DFT-HSE06 gives Ru_Al in α-Al₂O₃ (charge -2, spin 1/2, about C1 symmetry, nucleus: Al with 6 O at 1.75 to 2.02 Å, 3.53 Å from the atom with the most spin) (remark: this charge is never the stable one; the isotropic part lacks core polarization) a principal ²⁷Al hyperfine coupling of smallest magnitude of 3.48 MHz, a ²⁷Al principal hyperfine constant A_ii (middle in magnitude) of 4.32 MHz and an aluminum-27 A-tensor principal value with the largest magnitude of 5.89 MHz.